ScPt3Al2(10-10) surface [P63/mmc], 3.7 Å film by r2SCAN meta-GGA => γ_surf 1.95 J/m2
K5RbBr6 [Cm] by DFT (PBEsol) => cell volume per atom 36.0 Å^3/atom